Task: estimate the r2SCAN's bands fitted to HSE06's (with spin-orbit coupling) result for Mo₂OsTe₄ [P1̄] (temperature: 600, bands: hse06, carriers: holes, doping: 19).
Answer: band gap used in the calculation (HSE06 with spin-orbit coupling) 0.44 eV

Q: What does r2SCAN's bands fitted to HSE06's (with spin-orbit coupling) give for HgAsP [Pna21] (temperature: 900, bands: hse06, carriers: electrons, doping: 19)?
A: The band gap used in the calculation (HSE06 with spin-orbit coupling) is 1.24 eV.

Q: What does r2SCAN's bands fitted to HSE06's (with spin-orbit coupling) give for CsScTe₂ [R3̄m] (temperature: 900, bands: hse06, carriers: electrons, doping: 19)?
A: The band gap used in the calculation (HSE06 with spin-orbit coupling) is 1.29 eV.

Task: estimate the r2SCAN's bands fitted to HSE06's (with spin-orbit coupling) result for AlFeIrTi [F4̄3m] (temperature: 300, bands: hse06, carriers: electrons, doping: 19).
Answer: band gap used in the calculation (HSE06 with spin-orbit coupling) 1.55 eV

Q: What does r2SCAN's bands fitted to HSE06's (with spin-orbit coupling) give for TlInSe₂ (thallium indium selenide) [I4/mcm]?
A: The band gap used in the calculation (HSE06 with spin-orbit coupling) is 0.72 eV.

Task: estimate the r2SCAN's bands fitted to HSE06's (with spin-orbit coupling) result for Ag₂AuGe₂P₆Si₃ [I4̄2m] (temperature: 900, bands: hse06, carriers: holes, doping: 19).
Answer: band gap used in the calculation (HSE06 with spin-orbit coupling) 0.77 eV

Q: What does r2SCAN's bands fitted to HSE06's (with spin-orbit coupling) give for AsRuSb [P2₁/c] (temperature: 600, bands: hse06, carriers: electrons, doping: 19)?
A: The band gap used in the calculation (HSE06 with spin-orbit coupling) is 0.75 eV.

Q: What does r2SCAN's bands fitted to HSE06's (with spin-orbit coupling) give for α-GeTe [R3m] (temperature: 600, bands: hse06, carriers: electrons, doping: 19)?
A: The band gap used in the calculation (HSE06 with spin-orbit coupling) is 0.61 eV.

Q: What does r2SCAN's bands fitted to HSE06's (with spin-orbit coupling) give for AgTe₂Y [P4̄2₁m] (temperature: 600, bands: hse06, carriers: holes, doping: 19)?
A: The band gap used in the calculation (HSE06 with spin-orbit coupling) is 1.38 eV.

Task: estimate the r2SCAN's bands fitted to HSE06's (with spin-orbit coupling) result for Ag₃P₆Sn₅ [I4̄3m] (temperature: 900, bands: hse06, carriers: electrons, doping: 19).
Answer: band gap used in the calculation (HSE06 with spin-orbit coupling) 0.98 eV

Task: estimate the r2SCAN's bands fitted to HSE06's (with spin-orbit coupling) result for YSc2Au3Sb4 [I-42d] (temperature: 600, bands: hse06, carriers: holes, doping: 19).
Answer: band gap used in the calculation (HSE06 with spin-orbit coupling) 0.74 eV

Q: What does r2SCAN's bands fitted to HSE06's (with spin-orbit coupling) give for MgAgAs-type LuNiSb?
A: The band gap used in the calculation (HSE06 with spin-orbit coupling) is 0.31 eV.